{"compound": "Cd₃MgSeTe₃", "space_group": "P3m1", "method": "r²SCAN", "hole conductivity effective mass (directional harmonic mean) [m₀]": 0.316}
{"compound": "Bi₂SSeI₂", "space_group": "Pm", "system": "ultrathin sheet, thickness of 2 layers", "method": "r2SCAN+D3(BJ)", "hole conductivity effective mass (directional harmonic mean) [m₀]": 1.206}
{"compound": "In2AlGaSe6", "space_group": "P1", "method": "r²SCAN", "hole conductivity effective mass (directional harmonic mean) [m₀]": 0.454, "GH [GPa]": 17.25, "isotropic Young's modulus in the Voigt–Reuss–Hill (VRH) scheme [GPa]": 43.39, "energy of mixing ΔE_mix (reference states: InGaSe₃ and InAlSe₃, both in space group Cc) [meV/atom]": 0.443, "Poisson's ratio from the Hill-averaged bulk and shear moduli": 0.258, "longitudinal acoustic velocity (polycrystalline average) [km s⁻¹]": 3.308}
{"compound": "AlMnSi", "space_group": "I4mm", "method": "rVV10", "remark": "doubtful", "hole conductivity effective mass (directional harmonic mean) [m₀]": 1.095}
{"compound": "Ga6SbAs5", "space_group": "P31m", "method": "r²SCAN", "hole conductivity effective mass (directional harmonic mean) [m₀]": 0.118}
{"compound": "InGeTe₃", "space_group": "R3̄", "method": "TM", "remark": "doubtful", "hole conductivity effective mass (directional harmonic mean) [m₀]": 0.613}
{"compound": "Y2Sc4AlIn3N10", "space_group": "C2", "method": "r²SCAN", "hole conductivity effective mass (directional harmonic mean) [m₀]": 0.611, "energy of mixing ΔE_mix (reference states: YSc₂In₂N₅ and YSc₂Al₂N₅, both in space group C2/m) [meV/atom]": 13.47}
{"compound": "BiCaSbO₆", "space_group": "P312", "method": "r²SCAN", "hole conductivity effective mass (directional harmonic mean) [m₀]": 3.504, "energy of mixing ΔE_mix (reference states: CaBi₂O₆ and CaSb₂O₆, both in space group P3̄1m) [meV/atom]": 5.244}
{"compound": "RbGeVCl₆", "space_group": "P312", "method": "r²SCAN", "remark": "doubtful", "hole conductivity effective mass (directional harmonic mean) [m₀]": 3.787}
{"compound": "Hf2ZrS3Se3", "space_group": "R3", "method": "TASK", "hole conductivity effective mass (directional harmonic mean) [m₀]": 0.364}
{"compound": "AsSe2", "space_group": "C2/m", "system": "sheet, 5 layers", "method": "r2SCAN+D3(BJ)", "hole conductivity effective mass (directional harmonic mean) [m₀]": 0.292}
{"compound": "PbGeSn₂Se₃Te", "space_group": "Amm2", "method": "HSE06", "hole conductivity effective mass (directional harmonic mean) [m₀]": 0.195}
{"compound": "AlGaBAs₃", "space_group": "Cm", "method": "r²SCAN", "hole conductivity effective mass (directional harmonic mean) [m₀]": 0.194}
{"compound": "Ga₃In₃NP₄As", "space_group": "P1", "method": "r²SCAN", "hole conductivity effective mass (directional harmonic mean) [m₀]": 0.255, "energy of mixing ΔE_mix (reference states: In₆NP₄As and Ga₆NP₄As, both in space group R3) [meV/atom]": -12.82}
{"compound": "potassium hexafluoroarsenate", "space_group": "C2/m", "method": "LDA", "remark": "doubtful", "hole conductivity effective mass (directional harmonic mean) [m₀]": 9.165}
{"compound": "ferroelectric cesium dihydrogen arsenate", "method": "PBEsol", "remark": "doubtful", "hole conductivity effective mass (directional harmonic mean) [m₀]": 5.603}
{"compound": "cotunnite-type calcium hydride", "space_group": "Pnma", "method": "PBEsol", "remark": "doubtful", "hole conductivity effective mass (directional harmonic mean) [m₀]": 1.695}
{"compound": "YFrO₂", "space_group": "P6₃/mmc", "method": "BEEF-vdW", "hole conductivity effective mass (directional harmonic mean) [m₀]": 0.921}
{"compound": "SnCdAg₂S₃Se", "space_group": "Cm", "method": "TASK", "hole conductivity effective mass (directional harmonic mean) [m₀]": 0.462, "median ħω of optical transitions [eV]": 6.246}
{"compound": "Ba6SiGeO2", "space_group": "I-42m", "method": "r²SCAN", "remark": "doubtful: the gap is so narrow that the bands may be inverted", "hole conductivity effective mass (directional harmonic mean) [m₀]": 0.210}
{"compound": "monoclinic gallium telluride", "space_group": "C2/m", "system": "ultrathin sheet, 1-layer-thick film", "method": "GLLB-SC", "hole conductivity effective mass (directional harmonic mean) [m₀]": 0.363}
{"compound": "SiSbSe₃", "space_group": "R3̄", "method": "HSE06+D3(BJ)", "hole conductivity effective mass (directional harmonic mean) [m₀]": 0.370}
{"compound": "LaH₂I", "space_group": "P3̄m1", "system": "ultrathin sheet, 1-layer-thick film", "method": "MS-PBEl", "hole conductivity effective mass (directional harmonic mean) [m₀]": 3.148}
{"compound": "HgCd₃Se₂S₂", "space_group": "Amm2", "method": "HSE12", "hole conductivity effective mass (directional harmonic mean) [m₀]": 0.286, "energy of mixing ΔE_mix (reference states: Cd₃HgS₄ and Cd₃HgSe₄, both in space group Amm2) [meV/atom]": 5.729}
{"compound": "Fr₂As₃", "space_group": "Fmmm", "method": "HSE06", "hole conductivity effective mass (directional harmonic mean) [m₀]": 0.626}
{"compound": "WPtSrO₆", "space_group": "P312", "method": "SCAN+rVV10", "hole conductivity effective mass (directional harmonic mean) [m₀]": 1.546}
{"compound": "YInSnBr6", "space_group": "P312", "method": "r²SCAN", "hole conductivity effective mass (directional harmonic mean) [m₀]": 1.311, "GH [GPa]": 4.09, "isotropic Young's modulus in the Voigt–Reuss–Hill (VRH) scheme [GPa]": 11.23, "stiffness matrix element C11 [GPa]": 26.80, "stiffness matrix element C12 [GPa]": 19.46}
{"compound": "ZnHg₂S₃", "space_group": "Cmc2₁", "method": "r²SCAN", "hole conductivity effective mass (directional harmonic mean) [m₀]": 0.214}
{"compound": "Ca₃SO₅", "space_group": "Imm2", "method": "r²SCAN", "remark": "doubtful", "hole conductivity effective mass (directional harmonic mean) [m₀]": 3.775}
{"compound": "MgLiCuSiSTe3", "space_group": "P1", "method": "HSE06", "remark": "doubtful", "hole conductivity effective mass (directional harmonic mean) [m₀]": 0.464}
{"compound": "Hf3ZrSe8", "space_group": "P1", "method": "r²SCAN", "hole conductivity effective mass (directional harmonic mean) [m₀]": 0.297, "energy of mixing ΔE_mix (reference states: ZrSe₂ and HfSe₂, both in space group Pca21) [meV/atom]": 0.005}
{"compound": "KRb3Te2Br8I4", "space_group": "Pm", "method": "PBEsol", "hole conductivity effective mass (directional harmonic mean) [m₀]": 1.032, "energy of mixing ΔE_mix (reference states: K₂TeBr₄I₂ and Rb₂TeBr₄I₂, both in space group C2/m) [meV/atom]": 0.847}